Computed values

r²SCAN gives S61As39 glass (remark: a learned potential made the glass) a static dielectric constant of 8.20. r2SCAN with HSE06's shift predicts that La2O3-doped SiO2 glass (24.2 mol% La2O3) (remark: a learned potential made the glass) has a refractive index at 633 nm of 1.747. r2SCAN with HSE06's shift predicts that Hf0.73Ti0.15Si0.12O2 glass (remark: a learned potential made the glass) has a calculated Tauc gap of 4.59 eV and a refractive index at 633 nm of 2.028. r²SCAN gives BaO-HfO2-ZrO2 glass (34 mol% HfO2 and 16 mol% ZrO2, balance BaO) (remark: a learned potential made the glass) a static dielectric constant of 16.6. r2SCAN with HSE06's shift predicts that Nb2O5-TiO2-SiO2 glass (24.6 mol% TiO2 and 21.5 mol% SiO2, balance Nb2O5) (remark: a learned potential made the glass) has a calculated Tauc gap of 4.21 eV and a refractive index at 633 nm of 2.075. r²SCAN gives amorphous Hf51Ti32Sr17 oxide (remark: a learned potential made the glass) a static dielectric constant of 19.9. r²SCAN predicts that Hf0.4Al0.35Zr0.25O0.78N0.69 glass (remark: a learned potential made the glass) has a static dielectric constant of 19.9. r2SCAN+rVV10 predicts that HfO2-La2O3-Sc2O3-Ta2O5 glass (22 mol% La2O3, 21.2 mol% Sc2O3 and 8.3 mol% Ta2O5, balance HfO2) (remark: a learned potential made the glass) has a density of 7.031 g/cm³, a Young's modulus of 127 GPa, a mean coordination of the cations of 6.39, a mean bond length of 2.222 Å and a formation energy of -3.70 eV/atom. r²SCAN predicts that SiO2-B2O3-ZnO-K2O glass (21.7 mol% ZnO, 10.8 mol% B2O3 and 9.6 mol% K2O, balance SiO2) (remark: a learned potential made the glass) has a static dielectric constant of 5.80. r2SCAN with HSE06's shift predicts that Nb2O5-ZrO2 glass (43.9 mol% Nb2O5, balance ZrO2) (remark: a learned potential made the glass) has a calculated Tauc gap of 4.24 eV and a refractive index at 633 nm of 2.209. r²SCAN gives Nb2O5-TiO2 glass (37.4 mol% TiO2, balance Nb2O5) (remark: a learned potential made the glass) a static dielectric constant of 25.4. r2SCAN with HSE06's shift gives Bi2O3-Nb2O5-TiO2 glass (32.7 mol% Nb2O5 and 13.1 mol% TiO2, balance Bi2O3) (remark: a learned potential made the glass) a calculated Tauc gap of 3.77 eV and a refractive index at 633 nm of 2.302. r²SCAN gives HfO2-ZrO2-TiO2-Al2O3 glass (23.6 mol% ZrO2, 9.2 mol% TiO2 and 2.6 mol% Al2O3, balance HfO2) (remark: a learned potential made the glass) a static dielectric constant of 20.1. r2SCAN with HSE06's shift gives Si0.51Y0.19B0.18Al0.12O1.32N0.29 glass (remark: a learned potential made the glass) a calculated Tauc gap of 5.30 eV and a refractive index at 633 nm of 1.705. r2SCAN+rVV10 predicts that amorphous Ge15Se64S21 (remark: a learned potential made the glass) has a density of 3.751 g/cm³, a Young's modulus of 12.5 GPa, a mean coordination of 2.30, a mean bond length of 2.320 Å and a formation energy of -0.0520 eV/atom. r2SCAN with HSE06's shift predicts that La2O3-Ta2O5-Al2O3 glass (33 mol% Ta2O5 and 6 mol% Al2O3, balance La2O3) (remark: a learned potential made the glass) has a calculated Tauc gap of 5.12 eV and a refractive index at 633 nm of 2.080. r2SCAN+rVV10 predicts that Ta2O5-doped HfO2 glass (9.9 mol% Ta2O5) (remark: a learned potential made the glass) has a density of 9.225 g/cm³, a Young's modulus of 137 GPa, a mean coordination of the cations of 6.34, a mean bond length of 2.087 Å and a formation energy of -3.58 eV/atom. r2SCAN with HSE06's shift predicts that Si0.5S0.5 glass (remark: a learned potential made the glass) has a refractive index at 1550 nm of 2.319. r2SCAN with HSE06's shift gives TiO2-Al2O3-ZrO2-GeO2 glass (17.4 mol% ZrO2, 10.9 mol% GeO2 and 8.7 mol% Al2O3, balance TiO2) (remark: a learned potential made the glass) a calculated Tauc gap of 4.20 eV and a refractive index at 633 nm of 2.211. a learned potential gives amorphous Ge18Se82 a density of 3.990 g/cm³, a number density of 30.88 atoms/nm³ and a mean coordination of 2.363. r2SCAN+rVV10 predicts that Si85O10N5 glass (2.353 g/cm3) (remark: a learned potential made the glass) has a Young's modulus of 117 GPa, a mean bond length of 2.237 Å, a formation energy of -0.258 eV/atom and a pressure of -0.57 GPa. r²SCAN gives SiO2-MgO-Al2O3-ZrO2 glass (24 mol% MgO, 16.4 mol% ZrO2 and 9.3 mol% Al2O3, balance SiO2) (remark: a learned potential made the glass) a static dielectric constant of 7.85. r2SCAN with HSE06's shift gives amorphous Hf84Zr16 oxide (remark: a learned potential made the glass) a calculated Tauc gap of 5.30 eV and a refractive index at 633 nm of 2.110. r²SCAN gives amorphous W62Si38 (remark: a learned potential made the glass) a density of 13.83 g/cm³, a mean coordination of 12.1, a mean bond length of 2.773 Å and a formation energy of 0.125 eV/atom.